DFT results

According to scalar-relativistic LDA, a free pair of neutral vanadium and zirconium atoms (ΔE = E_pair − ΣE_atom, lowest electronic state identified) (remark: not checked against measurements) has an interatomic potential at 0.6 Å of 874.7 eV, an interatomic potential at 0.7 Å of 514.7 eV, an interatomic potential at 0.8 Å of 297.4 eV, an interatomic potential at 0.9 Å of 173.4 eV, an interatomic potential at 1 Å of 103.7 eV and an interatomic potential at 1.1 Å of 60.86 eV.
At the scalar-relativistic LDA level, a free pair of neutral gallium and krypton atoms (ΔE = E_pair − ΣE_atom, lowest electronic state identified) (remark: not checked against measurements) shows an interatomic potential at 3.25 Å of -0.127 eV.